Simulation summary

HSE06+SOC gives holes in rhombohedral BaCeO3 (R-3c) a maximum PF/τ at 300 K of 12 ×10¹⁰ W/(m K² s), a maximum PF/τ at 600 K of 33 ×10¹⁰ W/(m K² s) and a maximum PF/τ at 900 K of 49 ×10¹⁰ W/(m K² s). r2SCAN+SOC predicts that MoP4 (C2/c) (remark: The undoped crystal's own electrons and holes change the coefficient by 10 μV/K or more up to 10²⁰ per cm³ at 300 K, up to 10²⁰ at 600 K and up to 10²⁰ at 900 K, and the second set's often at heavier doping and lower temperature too. Those values, of which some even have their sign reversed, hang on the overlap, and on giving electrons and holes the same relaxation time. r2SCAN can close a real gap. HSE06 gives these bands a gap of 0.03 eV) has a smallest eigenvalue of the σ/τ tensor at zero doping and 300 K of 14 ×10¹⁸ per Ω m s, a smallest eigenvalue of the σ/τ tensor at zero doping and 600 K of 18 ×10¹⁸ per Ω m s and a smallest eigenvalue of the σ/τ tensor at zero doping and 900 K of 22 ×10¹⁸ per Ω m s.